Computed values

## gas-phase dissociative electron attachment e⁻ + AlCl2(OtBu) → AlCl2⁻ + OtBu
ωB97M-V//ωB97X-D3(BJ) results
remark: not checked against measurements
thermochemical threshold E_th(0 K): 2.56 eV

## the gas-phase reaction HCl + Si(OCH3)(OSiH3)3 → Si(OH)(OSiH3)3 + CH3Cl, second reactant: a molecular model of a methoxy group; surface modeled: silica
ωB97M-V//ωB97X-D3(BJ) results
κ_Eck at 100 °C for the highest-lying TS: 1.3
κ_Eck at 200 °C for the highest-lying TS: 1.1
κ_Eck at 300 °C for the highest-lying TS: 1.1
κ_Eck at 400 °C for the highest-lying TS: 1.1